Calculated properties

Compound & Symmetry & Case & Functional & Result \\
\hline
Sr8BiSb3Se2 & C2 & - & r2SCAN+rVV10 & shear elastic modulus 21 GPa; tensile modulus 53 GPa \\
MgCu2Zn & Fm-3m, no. 225 & - & r2SCAN & theoretical E_g 0.00 eV \\
NaMgN & Pnma, no. 62 & - & r2SCAN & net magnetization 0.00 μB/atom \\
Fe3O2(O2)3 & R-3m, no. 166 & - & r2SCAN, from the optical spectrum & ω_p,intra 1.91 eV \\
Lu3AsSeS & Imm2, no. 44 & - & r2SCAN+rVV10, from the optical spectrum & ω_p,intra 5.45 eV \\
Mg7Se4S3 & R-3, no. 148 & temperature: 300 & Boltzmann equation in PET-MAD, on a structure that the potential relaxed and DFT didn't & τ_4ph⁻¹/τ_tot⁻¹ for heat-carrying phonons at T = 300 K (machine-learned potential, Boltzmann equation) 5.9 %; thermal-conductivity-weighted median phonon mean free path at 300 K from the BTE with a machine-learning interatomic potential 31.5 nm; lattice thermal conductivity κ_a at 300 K (Boltzmann transport, ML potential) 2.95 W/mK; b-axis lattice thermal conductivity at 300 K (machine-learned interatomic potential, phonon BTE) 2.95 W/mK; c-axis κ_lat at 300 K from Boltzmann transport with a machine-learned force field 3.11 W/mK \\
Zn2GeS4 & I-42m, no. 121 & wavelength: 2090 & crystal optics for second-harmonic generation (r2SCAN's bands, shifted to HSE06's gap) & walk-off angle along the optimal phase-matching direction at 2090 nm 1.0 degrees; birefringence Δn at 2090 nm 0.041; short-wavelength phase-matching limit of the SHG output 765 nm \\
BeSc2S4 & Fd-3m, no. 227 & - & r2SCAN & theoretical E_g 0.86 eV \\